Simulation summary

compound; symmetry; case; functional; phonon thermal conductivity (κph) [W m⁻¹ K⁻¹]; κL (isotopically pure) [W m⁻¹ K⁻¹]; κph with boundary scattering for 100 nm grains [W m⁻¹ K⁻¹]; phononic thermal diffusivity [mm²/s]; CV per unit volume [MJ/(m³ K)]; specific-heat-weighted anharmonic phonon linewidth in percent of frequency
strontium indate; Pnma; temp. 600 K; DFT (r2SCAN); 3.5; 3.5; 2.9; 1.2; 2.96; 4.7